Computed values

With HSE06 on r²SCAN geometries, we obtain for an In atom (bonded to 6 O; to 5 O without the defect; 3.38 Å from the defect) at an O vacancy holding two H (charge +2; as one H on metal and a hydroxyl; the missing O was bonded to 1 In and 2 Zn; nearest metals Zn at 1.7 Å, In at 2.1 Å, Zn at 2.5 Å, In at 3.4 Å and In at 3.5 Å) in amorphous oxide of In and Zn in the atomic ratio 2:1 (remark: such values missed their lab check, which had only other elements; a learned potential made the glass) a ¹¹⁵In NQCC (C_Q) of -303 MHz.
Calculations on solid Al3(C6H18PSi2)3H6 (C6H18PSi2 has SMILES C[Si](C)(C)[P-][Si](C)(C)C) (molecular crystal, space group P63) with PBE0-D4//rev-vdW-DF2 (remark: the same calculation in rev-vdW-DF2 missed its lab check on differences between like compounds; melting and decomposition are ignored; this method overstates metal-organics' vapor pressures, on average over tenfold) yield a log10(p$_{vap}$/Pa) at 25 °C of -5.5, a log10(p$_{vap}$/Pa) at 200 °C of 3.5, a log10(p$_{vap}$/Pa) at 250 °C of 4.9, a log10(p$_{vap}$/Pa) at 300 °C of 6.1 and a T$_{sub}$(P$_{vap}$ = 1 Torr) of 434 K.
Calculations on InMe3 adsorbed on bare Ag(111) (coverage 0.87 per nm², intact) with rev-vdW-DF2 yield a closest bonding distance of adsorbate In to surface Ag of 3.10 Å.
Calculations on Cl⁻ attack on an In(OH)$_2$(H$_2$O)-OIn(OH)$_2$(H$_2$O) cluster representing In$_2$O$_3$ with In–O bond rupture in aqueous medium (microsolvated by 3 extra waters, 1 mol/L etchant, metal binds the entering ligand first) with ωB97M-V/C-PCM//B3LYP-D4 (remark: this method missed its lab check; the metal has fewer neighbors than in many solids, so may react far more easily than its film; the metal may hold too few waters; ωB97M-V's barriers on metals are below measured ones; forms with a further bridge, which can be much lower, were left out) yield a maximum Gibbs energy rise from the reactants or any minimum to a later transition state at 25 °C of 41.2 kJ/mol and a log10 of the pseudo-first-order Eyring rate constant per bond in s⁻¹ at 25 °C and 1 mol/L etchant of 5.6.
Calculations on the reaction Nb-O + H2 → Nb-H + H-O of one molecule with one Nb-O bond in a-Nb$_2$O$_5$ (single reaction site picked for a low TS: breaking bond 3.99 Å, first shell of attacked Nb 6 O, first shell of leaving O 2 Nb, angles to the bond at leaving atom 55° and 167°) with r²SCAN on r²SCAN+rVV10 geometries (remark: not checked against measurements; a learned potential made the glass; other bonds change too; the search is unsure in glasses with a metal; counted from a lower form of the glass) yield an energy of the pre-reaction complex relative to the gas-phase molecule and the bare glass of 0.09 eV.
Calculations on P diffusion along the coincidence interface of Cu(111) with Ta-terminated WC-type TaN(0001) (lattices matched 4:3 by surface cells, in-plane rotation 30°, TaN lattice strained to fit by -0.6% and -0.6%) with RPBE (remark: the same calculation in r2SCAN missed its lab check; an idealized interface) yield an E$_a$ along [$\bar{1}$01], with any defect formation energy included of 0.69 eV and an E$_a$ along [1$\bar{2}$1], with any defect formation energy included of 0.69 eV.
With hybrid DFT (HSE06), we obtain for C on O's site with added H near the interface of amorphous SiO2 on amorphous InGaZnO4 (2.2 Å into the amorphous InGaZnO4 from interface 2) (remark: one site in one model; includes a wider rearrangement of the stack; an unsure charge correction; the passivant doesn't stay bonded at the defect; not checked against measurements) an energy gain on capture of a free H atom (positive if bound) without change of the charge state +4 of 1.25 eV, a dissociation energy for release of a free H atom, E$_F$ = E$_{VBM}$ of a-InGaZnO$_4$ of 5.08 eV, an energy gain on capture of a free H atom (positive if bound), Fermi level at the centre of the a-InGaZnO$_4$ gap of 3.77 eV and a binding energy of H relative to a free H atom (positive if bound), Fermi level at the CBM of amorphous InGaZnO$_4$ of 2.46 eV.
Calculations on an O atom (of a hydroxyl; neighbours In at 2.14 Å (which has 6 O), In at 2.20 Å (5 O), In at 2.39 Å (6 O); H at 0.974 Å; 0.97 Å from the defect) at an O vacancy holding two H (charge +2; as one H on metal and a hydroxyl; the missing O was bonded to 2 In and 1 Ga; nearest metals Ga at 1.8 Å, In at 2.0 Å, In at 2.3 Å, In at 3.2 Å and In at 3.5 Å) in In-Ga-Zn oxide (amorphous, 10:1:1 metal atomic ratio) with LAK ΔSCF on r²SCAN geometries (remark: a learned potential made the glass; without the cell's charged background, about 0.2 eV higher per unit of positive charge) yield an O 1s core-level shift (CLS) from the mean O binding energy in the pristine film of 1.93 eV.
Calculations on gaseous TaF4Cl (name: chlorotetrafluorotantalum) with G0W0@ωB97X-D3(BJ)//ωB97X-D3(BJ) (remark: not checked against measurements) yield an ionization energy of occupied level 13, counted from the highest, degenerate levels grouped of 25.9 eV, an ionization energy of occupied level 14, counted from the highest, degenerate levels grouped of 36.5 eV and an ionization energy of occupied level 15, counted from the highest, degenerate levels grouped of 37.4 eV.
With DFT (r2SCAN), we obtain for Mn on Ge's site at the perfect screw dislocation in germanium (Fd$\bar{3}$m, no. 227) (Burgers vector 1/2⟨110⟩, line along ⟨110⟩, core structure: glide set, reconstructed with a double period, one defect per 16.1 Å of line) (remark: this method missed its lab check in Si; the clean dislocation would itself be charged) a dislocation binding energy (positive = attractive), E$_F$ at 48% of the gap above the VBM, charge -1 at the core and -2 in the bulk of 1.14 eV.
With transition-state theory on HSE06-D3(BJ)//r²SCAN+rVV10 with a ωB97M-V cluster correction, we obtain for the reaction O-GeF3* + H2O → O-GeF2(OH)* + HF (co-reactant's ligand exchange; following O-H* + GeF4 → O-GeF3* + HF; the grafted Ge is bonded to one O of the surface) on α-cristobalite SiO2(101) with 4.9 single silanols per nm² (1.63 nm² cell) (remark: r2SCAN+rVV10 missed its lab check on barriers; a higher saddle may lie on the way; the products lie above the transition state) a log_10 k(300 °C) for barrier crossing by the adsorbed reactant (k in s⁻¹) of 8.7 and a log_10 k(400 °C) for barrier crossing by the adsorbed reactant (k in s⁻¹) of 9.2.
Calculations on the etch step *GaF + *N + HF(g) + HF(g) → *GaF-F + *N-H + HF(g), where F is shared with Ga (HF splitting its H-F bond over GaF and N, with a second HF as the proton's relay) on GaN(0001), with three F for every four top Ga atoms (at a site where one N atom starts bonded to Ga at 1.95, Ga at 1.97, Ga at 1.98, Ga at 1.99 Å, 1.05 nm² cell) with rev-vdW-DF2//r²SCAN+rVV10 (remark: not checked against measurements; other bonds change too; the polar slab has an unscreened field) yield a reaction energy ΔE = E(separated products) − E(separated reactants) of -0.54 eV.
With rev-vdW-DF2, we obtain for the F-transfer step from adsorbed IrF$_3$ to the Ir(100) surface, IrF$_3$* → IrF$_2$* + F* (remark: this method puts whole depositions too far uphill) a Δ$_r$E for separately adsorbed species of -0.53 eV.
Calculations on interstitial Mo in 4H-silicon carbide (4H polytype, charge +2, spin 1, about Cs symmetry, nucleus: C with 4 Si at 1.85 to 1.89 Å, 4.02 Å from the atom with the most spin, mean of 2 alike) with PBEsol on HSE06 geometries (remark: the ground state is unsure) yield an isotropic HFCC for ¹³C of 6.01 MHz, an anisotropic ¹³C HFC A$_{aniso}$ (A∥ = A$_{iso}$ + 2A_aniso) of 1.14 MHz and a Voronoi spin population of the atom of 0.020 electrons.
Calculations on perovskite CaTiO$_3$ with 1 Mg and 2 Nb both substituting for Ti per 8 formula units (minimum-energy configuration among those examined, symmetry P1, at zero applied stress) with DFT-PBEsol (remark: not checked against measurements) yield an ω$_{min}$ of the optical phonons at Γ (40-atom cell, nonanalytic term excluded) of 64 cm-1 and a frequency of the highest zone-center optical mode (40 atoms per cell, no LO/TO splitting) of 806 cm-1.
With r²SCAN molecular dynamics, we obtain for one impact of a neutral 25 eV Cl atom on bare Ru(0001) (incident along the normal, on a line that passes 0.77 Å from Ru at the top and 1.30 Å from Ru 2.0 Å below the top, slab at 0 K, depths below the host's highest atom, negative above it) (remark: one trajectory, not a mean) a projectile kinetic energy at 0.7 fs of 26.89 eV, a projectile kinetic energy at 5.9 fs of 27.97 eV, a projectile kinetic energy at 11 fs of 28.37 eV, a projectile kinetic energy at 16.3 fs of 20.52 eV, a projectile kinetic energy at 20.2 fs of 8.79 eV and a projectile kinetic energy at 24.1 fs of 10.47 eV.
With harmonic transition-state theory on rev-vdW-DF2, we obtain for CH$_3$CH(CH$_3$)NC(CH$_2$)NC(CH$_2$)CH$_3$* dissociating to CH$_3$C(CH$_2$)NC(CH$_2$)NC(CH$_3$)CH$_3$* + H* on Al/Cu-terminated η2-CuAl(001) (b < c < a) (remark: this method missed its lab check on barriers) a log10 of the forward rate coefficient in s⁻¹ at 200 °C of 0.9, a log10 of the forward rate coefficient in s⁻¹ at 300 °C of 3.1, a log10 of the forward rate coefficient in s⁻¹ at 400 °C of 4.6 and a log10(k$_{rev}$/s⁻¹) at 300 °C, per site at unit coverages of 7.3.
Calculations on the ligand transfer F* + SiBr4 → Br* + SiFBr3, which hands Br to a top Hf atom (originally bonded to 6 F) on amorphous HfF4 (1.39 nm² cell) with RPBE//r²SCAN+rVV10 (remark: not checked against measurements; one site of one small amorphous model) yield a pre-reaction adsorption energy, negative for a bound state of 0.72 eV, a reaction energy ΔE = E(separated products) − E(separated reactants) of -0.08 eV, an energy of the adsorbed product state with respect to the separated reactants of 0.68 eV and a product desorption energy of -0.75 eV.
With hybrid DFT (HSE06), we obtain for a Si-for-Hf substitution complexed with a Sn-for-Hf substitution in monoclinic hafnium dioxide (P2$_1$/c, no. 14) (ground-state configuration in each charge state) (remark: not checked against measurements) a formation energy relative to the unstrained crystal at -1.5% hydrostatic volume strain, charge -2, Fermi energy at the valence band edge of 266 meV, a formation energy relative to the unstrained crystal at +1.5% hydrostatic volume strain, charge -2, Fermi energy at the valence band edge of -246 meV, a change in defect formation energy at -2% biaxial strain in the (001) plane for charge state -2, with the Fermi level at the VBM of 387 meV, a change in defect formation energy at +2% biaxial strain in the (001) plane for charge state -2, with the Fermi level at the VBM of -483 meV, a change in defect formation energy at -1% strain under uniaxial stress along [100], charge state -2, Fermi level at the VBM of 214 meV and a change in defect formation energy at +1% strain under uniaxial stress along [100], charge state -2, Fermi level at the VBM of -226 meV.
With rev-vdW-DF2, we obtain for substitutional Zr at the Co site 0.1 Å below the Co/Si-terminated CoSi(100) surface (remark: this method missed its lab check on pure metals; the clean slab may be magnetic) an energy to replace one cobalt atom with zirconium, using solid zirconium and ferromagnetic solid cobalt as reservoirs of 0.25 eV.
Calculations on an ordered monolayer of the carboxylic acid C9H18O2 (R-COOH → RCOO* + H*, R = octyl, H* on a surface anion) on bare (1$\bar{1}$02)-oriented α-Al$_2$O$_3$ substrate (surface density 2.74 molecules per nm², 2 in each cell) with rev-vdW-DF2 (remark: not checked against measurements) yield a reaction energy per molecule relative to the uncoated surface and gas-phase molecules (negative = favorable) of -3.45 eV and an area-normalized reaction energy with respect to the uncoated substrate and the vapor (negative values favorable) of -9.4 eV/nm².
With optB88-vdW on rev-vdW-DF2 geometries, we obtain for an ordered monolayer of the amine C10H6F17N (R-NH2 → RNH2*, R = 1H,1H,2H,2H-perfluorodecyl) on clean Pt(111) (surface density 3.75 molecules per nm², 1 in each cell) (remark: not checked against measurements) a reaction energy per molecule relative to the uncoated surface and gas-phase molecules (negative = favorable) of -2.24 eV.
Calculations on the aqueous cleavage of the V-O bond of VO(OH)2-OVO(OH)2 (a cluster model of V2O5) by water (3 further explicit waters, in pure water, hydrolysis) with r²SCAN-D4/SMD//B3LYP-D4 (remark: this method missed its lab check; the change with temperature is unreliable; the metal has fewer neighbors than in many solids, so may react far more easily than its film; the metal may hold too few waters; ωB97M-V's barriers on metals are below measured ones; forms with a further bridge, which can be much lower, were left out) yield a log10(k$_{Eyring}$/s⁻¹) per bond at 80 °C in pure water of 4.1 and a log10(k$_{Eyring}$/s⁻¹) per bond at 160 °C in pure water of 3.9.
With ωB97M(2) with measured sublimation enthalpies and rev-vdW-DF2's formation energy of the solid, we obtain for the reaction Ti(CH3)2Cp2(g) + 2 SiHCl3(g) + 6 H2(g) → TiSi2(s) + 6 C2H4(g) + 6 HCl(g) (remark: the same calculation in ωB97M-V missed its lab check) a reaction enthalpy ΔH at T = 298 K of 5.45 eV.